amorphous InGaZnO4 (cooled at 3 K/ps), O atom (of a hydroxyl; neighbours Zn at 1.93 Å (which has 4 O), Zn at 2.04 Å (4 O), In at 2.23 Å (6 O); H at 0.999 Å; 1.0 Å from the defect) at interstitial H (charge -1; as a hydroxyl; nearest metals Ga at 2.3 Å, Zn at 2.5 Å, Zn at 2.6 Å, In at 3.0 Å and Zn at 3.1 Å) | HSE06 ΔSCF on r2SCAN geometries (remark: a learned potential made the glass; it may ionize in a larger cell; metals trap two of the electrons, and in HSE06 such forms are almost never as stable as charge +1; without the cell's charged background, about 0.2 eV higher per unit of positive charge) | ΔBE(O 1s) relative to the O mean in the defect-free film 0.74 eV